fcc Au(111) slab, 9.3 Å thick by DFT (LDA) => workfunction 5.61 eV [observed: work function = 5.26 eV (fcc, single crystal, (111) face)]